First-principles data

tetragonal KRb3Mg4Bi4 intermetallic in #107 by PBEsol+D3(BJ) (remark: doubtful: it includes the strain energy of another functional's geometry) -> enthalpy of mixing ΔH_mix from the P4/nmm end members RbMgBi and KMgBi 1.659 meV/atom